When hydroxylated anatase TiO2(001), with 4.7 terminal OH per nm², after adsorbing 4.7 HF per nm² (1.28 nm² cell) is calculated with RPBE//r2SCAN+rVV10 (remark: a rebuilt layer, which a real surface needn't reach), the vacuum level shift relative to the unmodified surface, referenced to the electrostatic potential deep in the slab is -0.35 eV.
We ran RPBE//r2SCAN+rVV10 on initially bare amorphous HfO2, after adsorbing 0.8 HBr per nm² (1.20 nm² cell) (remark: one patch of a glass that a learned potential made) and found that its vacuum level shift relative to the unmodified surface, referenced to the electrostatic potential deep in the slab is 0.14 eV.
When initially bare Si(100), with buckled dimers (p(2×2)), after adsorbing 3.4 Br per nm² (1.18 nm² cell) is calculated with r2SCAN+rVV10 (remark: this method missed its lab check on level shifts), the vacuum level shift relative to the unmodified surface, referenced to the electrostatic potential deep in the slab is 0.31 eV.
When hydroxylated α-Al<sub>2</sub>O<sub>3</sub>(0001) with 15.3 × 10¹⁴ bridging OH cm⁻² and 0.7 × 10¹⁴ adsorbed HCl cm⁻² (1.37 nm² slab cell) is calculated with RPBE//r2SCAN+rVV10, the vacuum level shift relative to the unmodified surface, referenced to the electrostatic potential deep in the slab is 1.08 eV.
We ran HSE06//r2SCAN+rVV10 on hydroxylated wurtzite ZnO(0001) bearing 5.6 μ-OH per nm², after F replaced 3.7 OH per nm² (1.08 nm² slab cell) (remark: the polar slab has an unscreened field) and found that its vacuum level shift relative to the unmodified surface, referenced to the electrostatic potential deep in the slab is 1.77 eV.
We ran RPBE//r2SCAN+rVV10 on β-Si3N4(0001) with 6.0 NH2 and 6.0 NH per nm², after adsorbing 5.3 HCl per nm² (1.50 nm² cell) and found that its vacuum level shift relative to the unmodified surface, referenced to the electrostatic potential deep in the slab is 1.44 eV.